DFT results

* TiPdSi2 (P2_1/m), (010)-oriented surface, 5.3 Å thick: PBEsol surface energy σ 1.60 J/m²
* GeSSe, point defect Cl_S in a sheet, 1 out of 12: PBE (remark: doubtful) work function 5.85 eV